- Co9 Si2 Tb1 (#141): r2SCAN meta-GGA average QTAIM charge of Tb 1.64 e, average QTAIM charge of Co -0.22 e, average QTAIM charge of Si 0.15 e
- K<sub>6</sub>Au<sub>2</sub>I<sub>3</sub>Cl (C2/m): r2SCAN+rVV10 average QTAIM charge of K 0.82 e, average QTAIM charge of Au -0.81 e, average QTAIM charge of I -0.81 e, average QTAIM charge of Cl -0.87 e